DFT results

When Ir–CH2CHCHCH2 bond cleavage in adsorbed Ir(CH2CHCHCH2), giving Ir* + CH2CHCHCH2*, on Ir(211) is calculated with rev-vdW-DF2 (remark: the barrier may be too low, as DFT didn't follow the whole path; the saddle is mainly another motion than the bond's breaking), the d(Ir–C) at the transition state for the bond being cleaved is 3.66 Å, the magnitude of the imaginary vibrational wavenumber at the saddle point, slab kept rigid is 81 cm-1, the net QTAIM charge on the adsorbate in the transition state is -0.19 e and the change in forward activation energy on including zero-point energy is 0.01 eV.